Calculated properties

According to r²SCAN+rVV10, Y,F-codoped polar orthorhombic ZrO2 (Pca2₁) with Y on 12.5% of cation sites and F on 6.25% of anion sites (no applied stress, one SQS realization with cell contents Zr28Y4O60F4) (remark: not checked against measurements) has a cell parameter a of 5.296 Å, a b-axis length of 5.101 Å and a c-axis lattice constant of 5.137 Å.